Computed values

r2SCAN gives the (102) surface of orthorhombic Y<sub>2</sub>TeO<sub>6</sub> (P2<sub>1</sub>2<sub>1</sub>2<sub>1</sub>, no. 19) a surface energy of 1.25 J/m².
r2SCAN gives the (210) surface of cubic PbMg<sub>2</sub>O<sub>4</sub> (Fd-3m, no. 227) (remark: may be polar) a surface energy of 1.70 J/m².
r2SCAN gives tetragonal CsV<sub>7</sub>O<sub>16</sub> (P-4, no. 81) a density of 3.67 g/cm³, a cohesive energy of 5.83 eV/atom and a states at Fermi level of 0.203 per eV per atom.
r2SCAN gives orthorhombic Rb<sub>2</sub>SnP<sub>2</sub> (Ibam, no. 72) a bulk modulus of 22 GPa.
HSE06 gives monoclinic B<sub>3</sub>C<sub>2</sub>N<sub>3</sub> (Cm, no. 8) (no spin) a volume of 10.8 Å³ per atom.
r2SCAN gives the (100) surface of orthorhombic V<sub>6</sub>Mo<sub>5</sub>Ru (Immm, no. 71) a surface energy of 2.98 J/m².
r2SCAN predicts that the (010) surface of orthorhombic MgMnTa<sub>4</sub>O<sub>12</sub> (Cmmm, no. 65) has a surface energy of 0.98 J/m².
HSE06 gives Ba4ZrO6 (R-3c) a theoretical band gap of 4.58 eV.
r2SCAN predicts that rhombohedral MgAl<sub>2</sub>ZrN<sub>4</sub> (R-3m, no. 166) has a shear modulus of 111 GPa and a Young's modulus of 278 GPa.
HSE06 predicts that tetragonal NaCa<sub>2</sub>YO<sub>4</sub> (I-42m, no. 121) has a theoretical least direct gap of 5.46 eV.
r²SCAN+U gives cubic TiV<sub>4</sub>O<sub>12</sub> (P2<sub>1</sub>3, no. 198) a formation energy of -2.44 eV per atom.
r2SCAN gives NbCu4In5 (P4/mmm) a volume of 18.2 Å³ per atom.
r2SCAN predicts that the (21-31) surface of rhombohedral PaMnRu<sub>2</sub> (R-3m, no. 166) has a surface energy of 1.58 J/m².
derived from HSE06, and from the study of a defect (r²SCAN, against HSE06's band edges) predicts that the Ca<sub>Dy</sub> defect in orthorhombic Pr<sub>6</sub>Dy<sub>9</sub>H<sub>4</sub>O<sub>15</sub>F<sub>11</sub> (Amm2, no. 38) (remark: 4f levels left out) has a distance of the dopant's acceptor level from the nearer band edge of 1.02 eV.
r2SCAN gives the (111) surface of cubic VW (Fd-3m, no. 227) a work function of 3.91 eV.
r2SCAN gives monoclinic BiAlSn<sub>6</sub>O<sub>16</sub> (Cm, no. 8) a shear modulus of 95 GPa and a Young's modulus of 246 GPa.
HSE06 gives tetragonal Li<sub>2</sub>CdSiSe<sub>4</sub> (I-4, no. 82) a theoretical least direct gap of 3.52 eV and a theoretical band gap with spin-orbit coupling of 3.38 eV.
r2SCAN gives tetragonal Pt<sub>6</sub>AlPb (I4/mmm, no. 139) a bulk modulus of 83 GPa.
Experiment gives Cu2ZnSnS4 (I-42m) a density of 4.54 g/cm³ (kesterite, powder, measured density, not X-ray, direct density measurement). r²SCANh predicts that tetragonal Cu<sub>2</sub>ZnSnS<sub>4</sub> (I-42m, no. 121) has a theoretical least direct gap of 1.05 eV and a density of 4.60 g/cm³.
r²SCAN+rVV10 gives the (001) surface of tetragonal scheelite BiVO<sub>4</sub> (I4<sub>1</sub>/a, no. 88) a surface energy of 0.63 J/m².
r²SCAN+rVV10 predicts that NbSe3Br (P-1) has a formation energy of -0.74 eV per atom.
r2SCAN predicts that the (10-10) surface of trigonal Pt<sub>7</sub>AuO<sub>15</sub>F (P3<sub>1</sub>, no. 144) has a surface energy of 1.42 J/m².
r2SCAN gives the (100) surface of LiTa5Os4 (C2/m) a surface energy of 2.19 J/m².
r2SCAN predicts that orthorhombic RbNi<sub>15</sub>N<sub>3</sub> (Cmmm, no. 65) has a shear modulus of 32 GPa and a Young's modulus of 83 GPa.